Computed values

Q: What does r²SCAN give for Ni5Rh4Zn [C2/m]?
A: The mean net atomic charge of Ni from Bader analysis is 0.14 e, the mean net atomic charge of Rh from Bader analysis is -0.28 e and the mean net atomic charge of Zn from Bader analysis is 0.42 e.

Task: estimate the r²SCAN result for U3Fe2Si7 [Cmmm].
Answer: reflectance at a wavelength of 450 nm 48 %, reflectance at a wavelength of 550 nm 52 %, reflectance at a wavelength of 633 nm 54 % and reflectance at a wavelength of 650 nm 54 %